crystal  system  method  remark  ⁸⁹Y isotropic hyperfine coupling constant [MHz]  A_dip(⁸⁹Y) (A∥ = A_iso + 2A_dip) [MHz]
cubic Y₂O₃  H interstitial (Hᵢ), charge 0, spin 1/2, about C3 symmetry, nucleus: Y with 6 O at 2.25 to 2.32 Å, 4.14 Å from the atom with the most spin, mean of 3 alike  r2SCAN on HSE06 geometries  this charge is never the stable one; the isotropic part lacks core polarization  -0.22  -0.20